First-principles data

r²SCAN gives YAg2ScSe4 in P2/m a formation energy of -1.31 eV per atom. r²SCAN predicts that yttrium palladium zinc silicide (Y3PdZn3Si2) in P-62m has a formation energy of -0.75 eV per atom. r²SCAN gives V9GaGeSi in Pmm2 a formation energy of -0.37 eV per atom. r²SCAN gives thorium iridium arsenide (Th2IrAs2) in P6_3/mmc a formation energy of -1.38 eV per atom.